First-principles data

[ωB97X-D3(BJ)] gaseous Pd(NH2)(hfac), name: amido(hexafluoroacetylacetonato)palladium: Pd-N distance = 1.890 Å, shortest Pd-O distance (center to ligand) = 2.007 Å, longest Pd-O distance (center to ligand) = 2.064 Å, smallest N-Pd-O angle = 99 degrees, largest N-Pd-O angle = 168 degrees, O-Pd-O angle = 92 degrees